We ran PBE0-D3(BJ) on r2SCAN+rVV10 geometries on the reaction Al-O + HCl → Al-Cl + H-O of one molecule with one Al-O bond in amorphous Al2SiO5 (mean over 3 typical bonds) (remark: the same calculation in r2SCAN+rVV10 missed its lab check on reaction energies; a learned potential made the glass; the search is unsure in glasses with a metal; many such bonds gave no path; at some sites the attacked bond doesn't fully break) and found that its E(product) − E(empty glass) − E(free molecule) is 1.45 eV.

When the ligand transfer F* + SiCl4 → Cl* + SiFCl3, which hands Cl to a top Ga atom (originally bonded to 3 N and 3 F) on GaN(0001) with 0.75 ML F (relative to top-layer Ga) (in-plane supercell area: 1.40 nm2) is calculated with RPBE//r2SCAN+rVV10 (remark: not checked against measurements; the polar slab has an unscreened field), the E_ads before reaction (negative = bound) is 0.75 eV and the ΔE_rxn (separated reactants → separated products, lowest-energy surface configuration found) is -0.77 eV.

We ran RPBE on a tin cluster of 6 atoms on Ru(0001) precovered with a complete H layer in fcc threefold hollows (adsorption only, no surface reaction) (remark: the same calculation in r2SCAN+rVV10 missed its lab check; a larger cell may hold a lower, longer shape; rests on an intact structure that is metastable against reacting with the surface) and found that its E_upright/heaped − E_flat is 0.29 eV.

We ran optB88-vdW//rev-vdW-DF2 on Al(iPr-amd)I2* → AlI₂* + iPr-amd* over Al-terminated Ni₂Al₃(101̄1) (iPr-amd: N,N'-diisopropylacetamidinate) (remark: the same calculation in rev-vdW-DF2 missed its lab check; the barrier may be far too high, as the path may not begin at the reactant's lowest pose; only an estimate, as no saddle converged) and found that its energy barrier for the surface reaction from the adsorbed initial state is 1.04 eV and its apparent activation energy relative to the gas-phase reactant is -1.28 eV.

When the second intermediate in the aqueous cleavage of the Si-O bond of Si(CF3)(OH)2-OSiH3 (a cluster model of a low-k film or a silane's monolayer) by water (3 further explicit waters, in pure water, associative path; at this point: adduct) is calculated with B3LYP-D4/C-PCM, the d(Si–O) for the bond to the leaving group is 1.669 Å.

We ran r2SCAN+rVV10 on a freestanding AlN thin film with (110) surfaces and 10 cation layers derived from the Fm-3m rocksalt structure (cell: 2×2, cell area: 46 Å², H₂O uptake: 2 per face per cell) (remark: not checked against measurements; sensitive to the arrangement of H) and found that its abs. face-to-face vacuum-level offset is 0.01 eV and its ionisation energy change ΔIE from the bare film (bulk band-edge reference, two-face average) is -1.61 eV.

When an In atom (bonded to 5 O; to 6 O without the defect; 2.37 Å from the defect) at an O vacancy holding one H (charge +1; as H on metal; the missing O was bonded to 4 In; nearest metals In at 2.1 Å, In at 2.2 Å, In at 2.4 Å, In at 2.8 Å and Zn at 3.7 Å) in amorphous InZnO_x (In/Zn = 2/1) is calculated with DFT-r2SCAN (remark: such values missed their lab check, which had only other elements; a learned potential made the glass; the structure isn't a minimum in HSE06), the quadrupole coupling constant C_Q of ¹¹⁵In is -157 MHz and the asymmetry parameter η of the electric field gradient tensor is 0.59.

We ran ωB97X-D3(BJ) on the product complex of the gas-phase abstraction Ni(tmeda)Cl2 + NH2 → Ni(CH3N(CH2)CH2CH2N(CH3)CH3)Cl2 + NH3 (doublet; tmeda: tetramethylethylenediamine) (remark: spin-contaminated) and found that its S − ΣS(free reactants) at 298 K, 1 bar is -146.7 J/(mol K), its length of the additional Ni-N bond between the two reactants is 2.10 Å, its Mayer bond order of the additional Ni–N bond between the two reactants is 0.44, its total Hirshfeld charge of the reactant 1 fragment is -0.07 e and its summed atomic spin populations Σρ_spin of the reactant 1 fragment is 0.95.

We ran HISS on P on Si's site with added H near the interface of HfO2/SiO2 on Si(001) (2.1 Å into the Si from interface 1, the upper (001) face of Si against SiO2) (remark: one site in one model; one charge is only metastable; includes a wider rearrangement of the stack; the same calculation in HSE06 missed its lab check) and found that its +2/+1 CTL with respect to the VBM of Si is 1.47 eV, its +2/0 CTL with respect to the VBM of Si is -0.01 eV and its +1/0 CTL with respect to the VBM of Si is -1.49 eV.

We ran LAK with a full core hole on r2SCAN geometries on an O atom (neighbours Ga at 1.91 Å (which has 4 O), In at 2.25 Å (5 O), In at 2.26 Å (5 O), In at 2.53 Å (6 O); 3.18 Å from the defect) at an O vacancy (charge +2; the missing O was bonded to 2 In and 2 Ga; nearest metals Ga at 2.3 Å, In at 2.3 Å, Ga at 2.4 Å, In at 2.6 Å and Ga at 3.4 Å) in amorphous InGaO_x (In/Ga = 3/1) (convolved with a 1 eV broadening function, energies calibrated on the observed peak of ZnO) (remark: such values missed their lab check; a learned potential made the glass; includes a lasting rearrangement of the glass) and found that its O K-edge XANES onset energy at σ = 0.25 Mb is 531.77 eV, its centroid energy of the O K-edge absorption spectrum between 528 and 548 eV is 537.81 eV, its position of the 1st of 2 absorption peaks at the O K edge is 533.4 eV and its absorption peak position E_peak at the O K edge (peak 2 of 2) is 538.0 eV.

When 2H-phase MoS₂ (P63/mmc) with 1% Sb-for-S substitution (dopant concentration 3.7×10²⁰ cm⁻³) (bulk layered material, ordered neutral dopants, lattice constants fixed at pristine r2SCAN+rVV10 values, SOC neglected) is calculated with TASK on r2SCAN+rVV10 geometries (remark: not checked against measurements), the EV − EF is 0.231 eV and the Fermi level position below the conduction band minimum is 1.411 eV.

We ran r2SCAN + T-matrix and Boltzmann transport on a Cu interstitial (Cuᵢ) in magnesium oxide (MgO) (q = +2, S = 1/2, n_def = 1 × 10²⁰ cm⁻³, no scattering by free electrons or holes) (remark: this method missed its lab check on dopants that give free carriers; the defect's scattering is probably a little low; leaves out scattering by the defect's spin or reorientation; may not be converged in the phonon mesh) and found that its 200 K lattice thermal conductivity is 37.9 W/m·K, its 400 K lattice thermal conductivity is 24.5 W/m·K and its 600 K lattice thermal conductivity is 17.5 W/m·K.